DFT results

According to r2SCAN+rVV10, a substitutional Hf impurity at the Zr site (Hf(Zr)) in zirconium tungsten oxide (ZrW2O8) (Pmn2_1, no. 31) (1 in 4) has a substitution energy of -0.23 eV.

According to HSE06, intermetallic Zr5Ta3Rh (Imm2, no. 44) has an energy of formation of -0.02 eV/atom.

According to PBEsol, a substitutional Hg impurity at the Ga site (Hg(Ga)) in intermetallic LaPdGa (P-6m2, no. 187) (1 in 12) has a substitution energy of 0.33 eV.

At the HSE06 level, manganese ruthenium arsenide (MnRu2As) (Fm-3m, no. 225) shows a computed band gap of 0.00 eV.

At the PBEsol+D3(BJ) level, CsKSiH6 (F-43m, no. 216) (remark: doubtful: it includes the strain energy of another functional's geometry) shows an energy of formation of -0.34 eV/atom.

According to PBEsol, nickel aluminum silicide (Ni12AlSi3) (P4/mmm, no. 123) has an energy of formation of -0.51 eV/atom.

According to r2SCAN, Hf2TiS2Se4 (P-3m1) (remark: doubtful: the average over energy may be far from the value at the Fermi level itself, and can even change the other way) has a density of states within about 0.4 eV of the Fermi level of 0.206 states/eV per atom.

According to PBEsol, a neutral Se vacancy defect (Vac(Se)) (next to 3 Ga) in a sheet of ordered In0.25Ga0.75Se0.75S0.25 (48-atom cell, from the pure elements) has a defect formation energy of 2.81 eV.

At the PBEsol level, intermetallic Sc4PdGa3 (P4/mmm, no. 123) shows a computed band gap of 0.00 eV.

According to SCAN+rVV10, the (11-20) face of NiAs-type BaO (7.5 Å film) has an electron affinity of 0.66 eV. Measurements on BaO (Fm-3m) find an electron affinity of 1.3 eV.

According to GAM, the (100) face of cerium platinum silicide (CePtSi) (I4_1md, no. 109) (10.2 Å film) has a density of states within about 0.2 eV of the Fermi level of 4.458 states/eV per atom.

At the r2SCAN+rVV10 level, the (11-20) face of ordered Hf0.5Ti0.5Ni (R-3m, no. 166) (6.2 Å film) shows a work function of 4.06 eV.

According to HSE06, a substitutional Cl impurity at the O site (Cl(O)) (3-fold site) in manganese oxide (Mn5O8) (R-3m, no. 166) (1 in 16) has a net spin moment of the cell of 39 μB and a largest spin moment on one atom of 4.233 μB.

According to MACE-MPA-0 (machine-learned potential), a substitutional Hf impurity at the Y site (Hf(Y)) in orthorhombic perovskite YGaO3 (1 in 8) has a substitution energy of 0.31 eV.

At the PET-OMAD-S (machine-learned potential) level, Al3GaP2As2 (P-1) shows an energy of mixing from Ga2PAs and Al2PAs in the P21/m structure of -4.980 meV/atom.

According to r2SCAN, a substitutional Pt impurity at the Au site (Pt(Au)) in intermetallic Li2AuSn2 (Fddd, no. 70) (1 in 6) has a density of states within about 0.4 eV of the Fermi level of 0.268 states/eV per atom.

According to r2SCAN+SOC, the (001) face of titanium niobium silicide (TiNb2Si6) (C222, no. 21) (6.6 Å film) has a computed band gap of 0.00 eV.

According to HSE06, Ag substituting for Zn (next to 4 Al, 4 Ta and 4 Zn) in Ta2Zn3Al3 (Pmmm) (1 in 12) has a substitution energy of 0.24 eV.

At the r2SCAN level, a neutral As vacancy defect (Vac(As)) in ordered GaAs0.25Sb0.75 (P-4m2, no. 115) (32-atom cell, from the pure elements) shows a defect formation energy of 3.40 eV.

According to PBEsol, a (10-10)-oriented film of intermetallic Sc3RhCu2 (about 8 Å thick ({211} on the underlying cubic axes), with Au for the outermost Cu) has a density of states within about 0.2 eV of the Fermi level of 0.790 states/eV per atom.

According to SevenNet-0 (machine-learned potential), intermetallic Hf6Fe5Ni (Immm, no. 71) (remark: doubtful: it relaxed to a cell whose proportions differ from the given one's by over 8%) has a lowest optical phonon at the zone centre (negative if imaginary) of 64.40 cm⁻¹.

According to LDA, neutral interstitial Cu (Cu(i)) in molybdenum zinc indium fluoride (MoZnInF6) (P312, no. 149) (27-atom cell, from the pure elements) (remark: doubtful: it includes the strain energy of another functional's geometry) has a defect formation energy of 3.02 eV.

According to LDA, a substitutional Ni impurity at the Zn site (Ni(Zn)) (next to 4 Al and 8 Zn) in intermetallic Zn3Al (P4/mmm, no. 123) (1 in 24) (remark: doubtful: it includes the strain energy of another functional's geometry) has a substitution energy of -1.12 eV.

At the HSE06 level, neutral Se on the Te site (Se(Te)) (site 2 of 3) in ordered PbSe0.25Te0.75 (Pm, no. 6) (32-atom cell, from the pure elements) shows a defect formation energy of -0.20 eV.

According to r2SCAN, the (010) surface of Pt5Ni (Cmmm) (17.4 Å film) (remark: doubtful) has a work function of 5.60 eV.

According to rMS-RPBEl, a (110)-oriented film of intermetallic TaCuZn2 (about 8 Å thick) has a density of states within about 0.2 eV of the Fermi level of 0.438 states/eV per atom.

At the PBEsol level, a substitutional K impurity at the Mo site (K(Mo)) in AlB2-type MoB2 (1 in 8) shows a substitution energy of 3.98 eV.

At the PBEsol level, neutral interstitial O (O(i)) in potassium silver titanium sulfide (K2Ag2TiS4) (C222, no. 21) (36-atom cell, from the pure elements) shows a defect formation energy of -0.85 eV.

According to PBEsol, the (110) face of scandium copper tin sulfide (ScCuSnS3) (Cmc2_1, no. 36) (10.8 Å film) has an ionization energy of 5.11 eV.

At the rev-vdW-DF2 level, hafnium zirconium gallium antimonide (Hf3Zr3GaSb2) (P-62m, no. 189) shows a density of states within about 0.4 eV of the Fermi level of 0.418 states/eV per atom.

According to PBEsol, the (010) face of radium magnesium sulfide (RaMg2S3) (Immm, no. 71) (10.4 Å film) has a computed band gap of 2.19 eV.

According to PBEsol, the (001) face of intermetallic NiCu (C2/m, no. 12) (4.2 Å film) (remark: doubtful) has a spin polarisation near the Fermi level of -59.77 %.